Simulation summary

[DFT (r2SCAN)] rock-salt CsF [Fm-3m], +3% biaxial strain in the (001) plane, other dimensions held: lowest optical phonon at the zone centre (negative if imaginary) = 93.21 cm⁻¹
[PET-MAD-S 1.6 (machine-learned potential)] rhombohedral InSc2YN4 [R3m]: lowest optical phonon at the zone centre (negative if imaginary) = 105.8 cm⁻¹
[DFT-PBEsol] tetragonal Al2InScN4 [I-4], uniaxial strain ∥ [001]: -1.2%: lowest optical phonon at the zone centre (negative if imaginary) = 187.6 cm⁻¹, mean electronic relative permittivity = 6.023, long-wavelength refractive index (mean over directions) = 2.454, birefringence (extraordinary less ordinary index) = -0.053
[DFT-PBEsol] wurtzite cadmium selenide [P6_3mc], +0.8% (11-20) biaxial strain: lowest optical phonon at the zone centre (negative if imaginary) = 31.79 cm⁻¹